Simulation summary

With HSE06 on r2SCAN geometries, we obtain for an O atom (bonded to 2 In and 2 Zn; 2.96 Å from the defect) at an O vacancy (charge 0; the missing O was bonded to 1 In and 2 Zn; nearest metals In at 1.3 Å, Zn at 1.7 Å, Zn at 2.7 Å, Zn at 2.8 Å and Zn at 3.2 Å) in amorphous indium gallium zinc oxide with an atomic ratio of In:Ga:Zn = 5:1:6 (remark: such values missed their lab check; a learned potential made the glass; includes a lasting rearrangement of the glass; the sign means little, as η is near 1) a nuclear quadrupole coupling constant C_Q of ¹⁷O of 4.21 MHz.

Calculations on an O atom (bonded to 2 In and 1 Ga; 3.09 Å from the defect) at an O vacancy holding one H (charge -1; as H on metal; the missing O was bonded to 3 In and 1 Ga; nearest metals In at 1.8 Å, Ga at 1.9 Å, In at 2.4 Å, In at 2.8 Å and In at 3.4 Å) in amorphous indium gallium zinc oxide with an atomic ratio of In:Ga:Zn = 10:1:1 with r2SCAN meta-GGA (remark: such values missed their lab check; a learned potential made the glass; it may ionize in a larger cell; metals trap two of the electrons, and in HSE06 such forms are almost never as stable as charge +1) yield a nuclear quadrupole coupling constant C_Q of ¹⁷O of 3.49 MHz and a quadrupolar asymmetry parameter η_Q of 0.76.

Calculations on an O atom (bonded to 4 Zn; 2.93 Å from the defect) at an O vacancy (charge +2; the missing O was bonded to 3 Zn; nearest metals Zn at 2.1 Å, Zn at 2.7 Å, Zn at 2.7 Å, Ga at 3.2 Å and Zn at 3.3 Å) in amorphous oxide of Ga and Zn in the atomic ratio 1:2 with HSE06 on r2SCAN geometries (remark: such values missed their lab check; a learned potential made the glass; includes a lasting rearrangement of the glass) yield a nuclear quadrupole coupling constant C_Q of ¹⁷O of 2.30 MHz.

With LAK on r2SCAN geometries, we obtain for an O atom (bonded to 1 In, 1 Ga and 1 Zn; 3.02 Å from the defect) at interstitial H (charge -1; as H on metal; nearest metals Zn at 1.6 Å, In at 2.0 Å, Zn at 2.7 Å, Zn at 2.8 Å and Zn at 3.1 Å) in amorphous indium gallium zinc oxide with an atomic ratio of In:Ga:Zn = 4:2:3 (remark: such values missed their lab check; a learned potential made the glass; usually not the lowest form at this charge; includes a lasting rearrangement of the glass) a nuclear quadrupole coupling constant C_Q of ¹⁷O of 4.89 MHz.

With r2SCAN meta-GGA, we obtain for an O atom (bonded to 4 In; 2.79 Å from the defect) at an O vacancy with one H 2.3 Å away (charge -1; as H on metal; the missing O was bonded to 3 In; the metals nearest to the vacant site are In at 1.3 Å, In at 2.0 Å, In at 2.5 Å, In at 3.7 Å and In at 3.8 Å) in amorphous oxide of In and Ga in the atomic ratio 3:1 (remark: such values missed their lab check; a learned potential made the glass; the structure isn't a minimum in HSE06; it may ionize in a larger cell; metals trap two of the electrons, and in HSE06 such forms are almost never as stable as charge +1) a nuclear quadrupole coupling constant C_Q of ¹⁷O of -3.39 MHz and a quadrupolar asymmetry parameter η_Q of 0.54.

With r2SCAN meta-GGA, we obtain for an O atom (bonded to 3 Ga; 2.95 Å from the defect) at an O vacancy holding one H (charge +1; as H on metal; the missing O was bonded to 3 Ga; nearest metals Ga at 1.7 Å, Ga at 2.1 Å, Ga at 2.3 Å, Ga at 3.3 Å and Ga at 3.3 Å) in amorphous Ga2O3 (remark: such values missed their lab check; a learned potential made the glass) a nuclear quadrupole coupling constant C_Q of ¹⁷O of 5.98 MHz and a quadrupolar asymmetry parameter η_Q of 0.15.

Calculations on an O atom (bonded to 1 In, 1 Ga and 1 Zn; 2.93 Å from the defect) at an O vacancy (charge 0; the missing O was bonded to 2 Ga and 1 Zn; nearest metals Ga at 1.5 Å, Ga at 1.6 Å, Zn at 2.4 Å, Ga at 3.3 Å and Zn at 3.5 Å) in amorphous indium gallium zinc oxide with an atomic ratio of In:Ga:Zn = 1:3:6 with LAK on r2SCAN geometries (remark: such values missed their lab check; a learned potential made the glass) yield a nuclear quadrupole coupling constant C_Q of ¹⁷O of 4.44 MHz.

With HSE06 on r2SCAN geometries, we obtain for an O atom (bonded to 1 In and 2 Ga; 2.59 Å from the defect) at an O vacancy holding one H (charge -1; as H on metal; the missing O was bonded to 1 In and 3 Ga; nearest metals Ga at 1.8 Å, Ga at 2.0 Å, In at 2.5 Å, Ga at 2.5 Å and Ga at 3.1 Å) in amorphous indium gallium zinc oxide with an atomic ratio of In:Ga:Zn = 1:4:1 (remark: such values missed their lab check; a learned potential made the glass; metals trap two of the electrons, and in HSE06 such forms are almost never as stable as charge +1) a nuclear quadrupole coupling constant C_Q of ¹⁷O of 5.76 MHz.

With LAK on r2SCAN geometries, we obtain for an O atom (bonded to 1 Ga and 3 Zn at 1.85 to 2.11 Å) in amorphous oxide of Ga and Zn in the atomic ratio 1:5 (no defects, quench #3) (remark: such values missed their lab check; a learned potential made the glass) a nuclear quadrupole coupling constant C_Q of ¹⁷O of -2.88 MHz.

With r2SCAN meta-GGA, we obtain for an O atom (bonded to 1 In and 3 Ga; 3.94 Å from the defect) at interstitial H (charge -1; as H on metal; nearest metals Zn at 1.7 Å, Ga at 2.0 Å, In at 2.2 Å, In at 2.3 Å and Zn at 2.9 Å) in amorphous indium gallium zinc oxide with an atomic ratio of In:Ga:Zn = 2:3:1 (remark: such values missed their lab check; a learned potential made the glass; usually not the lowest form at this charge) a nuclear quadrupole coupling constant C_Q of ¹⁷O of 2.62 MHz and a quadrupolar asymmetry parameter η_Q of 0.74.

With r2SCAN meta-GGA, we obtain for an O atom (bonded to 4 In; 2.81 Å from the defect) at an O vacancy (charge +2; the missing O was bonded to 3 In; nearest metals In at 2.3 Å, In at 2.3 Å, In at 2.4 Å, Zn at 3.1 Å and In at 3.6 Å) in amorphous oxide of In and Zn in the atomic ratio 2:1 (remark: such values missed their lab check; a learned potential made the glass) a nuclear quadrupole coupling constant C_Q of ¹⁷O of 1.53 MHz and a quadrupolar asymmetry parameter η_Q of 0.52.

Calculations on an O atom (bonded to 3 In and 1 Ga at 1.89 to 2.33 Å) in amorphous oxide of In and Ga in the atomic ratio 1:5 (no defects, quench #5) with LAK on r2SCAN geometries (remark: such values missed their lab check; a learned potential made the glass) yield a nuclear quadrupole coupling constant C_Q of ¹⁷O of -3.37 MHz.

With HSE06 on r2SCAN geometries, we obtain for an O atom (bonded to 4 Zn; 2.97 Å from the defect) at interstitial H (charge -1; as a hydroxyl; nearest metals Zn at 2.4 Å, Ga at 2.4 Å, Zn at 2.4 Å, Zn at 2.7 Å and Ga at 3.1 Å) in amorphous indium gallium zinc oxide with an atomic ratio of In:Ga:Zn = 2:1:3 (remark: such values missed their lab check; a learned potential made the glass; it may ionize in a larger cell; metals trap two of the electrons, and in HSE06 such forms are almost never as stable as charge +1) a nuclear quadrupole coupling constant C_Q of ¹⁷O of 2.59 MHz.

With r2SCAN meta-GGA, we obtain for an O atom (bonded to 1 In and 2 Ga; 3.04 Å from the defect) at an O vacancy holding two H (charge 0; as two H on metals; the missing O was bonded to 1 In and 2 Ga; nearest metals Ga at 2.0 Å, Ga at 2.2 Å, In at 2.7 Å, In at 3.4 Å and In at 3.6 Å) in amorphous In-Ga-Zn oxide (In:Ga:Zn = 3:1:1) (remark: such values missed their lab check; a learned potential made the glass) a nuclear quadrupole coupling constant C_Q of ¹⁷O of 5.55 MHz and a quadrupolar asymmetry parameter η_Q of 0.36.

Calculations on an O atom (bonded to 2 In and 1 Ga; 2.30 Å from the defect) at interstitial H (charge -1; as H on metal; nearest metals Ga at 1.7 Å, In at 1.9 Å, Ga at 3.0 Å, In at 3.2 Å and In at 3.4 Å) in amorphous oxide of In and Ga in the atomic ratio 2:1 with LAK on r2SCAN geometries (remark: such values missed their lab check; a learned potential made the glass; the structure isn't a minimum in HSE06; usually not the lowest form at this charge) yield a nuclear quadrupole coupling constant C_Q of ¹⁷O of 5.69 MHz.

Calculations on an O atom (bonded to 2 Ga; 3.70 Å from the defect) at an O vacancy with one H 2.7 Å away (charge -1; as H on metal; the missing O was bonded to 1 In, 1 Ga and 1 Zn; the metals nearest to the vacant site are In at 1.3 Å, Ga at 1.6 Å, Zn at 2.7 Å, In at 3.1 Å and Ga at 3.4 Å) in amorphous InGaZnO4 quenched at 270 K/ps with HSE06 on r2SCAN geometries (remark: such values missed their lab check; a learned potential made the glass; metals trap two of the electrons, and in HSE06 such forms are almost never as stable as charge +1) yield a nuclear quadrupole coupling constant C_Q of ¹⁷O of -5.57 MHz.